Computed values

DFT-HSE06 run on In2LaSc4Te4Y in I4mm finished: volume = 27.2 Å³/atom